Computed values

With r²SCAN, we obtain for the tetragonal LaRhP(001) surface (No. 109) (terminated by La over P) a work function Φ of 2.5 eV.

Calculations on the (11-20) surface of HfRu3Ga2 (P-3m1) (ending in HfRu3Ga2 over HfRu3Ga2) with r²SCAN yield a work function Φ of 4.6 eV.

Calculations on the cubic Y6Zn23(100) surface (No. 225) (terminated by 4 Zn over 4 Zn and Y) with r²SCAN yield a work function Φ of 4.2 eV.

Calculations on the monoclinic Ba3Pt2O7(130) surface (No. 9) (terminated by Ba5O (out of Ba6O) over 4 O) with r²SCAN yield a work function Φ of 3.5 eV.

Calculations on the rhombohedral Sr6Nb7O21(21-31) surface (No. 148) (terminated by Nb7O14 over Sr6O7) with r²SCAN yield a work function Φ of 2.2 eV.

With r²SCAN, we obtain for the spinel copper cobalt sulfide(100) surface (terminated by Cu over 2 S) a work function Φ of 4.9 eV.

Calculations on the (110) surface plane of orthorhombic VAs (vanadium monoarsenide) (No. 63) (terminated by As over 2 V) with r²SCAN yield a work function Φ of 5.0 eV.

Calculations on the cubic Hf4N(100) surface (No. 221) (terminated by 2 Hf over Hf2N) with r²SCAN yield a work function Φ of 3.9 eV.

Calculations on the CsCl-type TmTl(111) surface (terminated by Tl over Tm) with r²SCAN yield a work function Φ of 4.1 eV.

In the lab, Ru (hcp, P63/mmc) shows a work function of 5.4 eV (single crystal, (0001) face). With r²SCAN, we obtain for the (0001) surface plane of hexagonal Ru (ruthenium metal) (No. 194) (terminated by Ru over Ru) a work function Φ of 5.0 eV.

With r²SCAN, we obtain for the ThCr2Si2-type LaCo2Si2(001) surface (terminated by Si over 2 Co) a work function Φ of 4.8 eV.

Calculations on the orthorhombic V2PdPt3(010) surface (No. 25) (terminated by VPdPt over VPt2) with r²SCAN yield a work function Φ of 4.6 eV.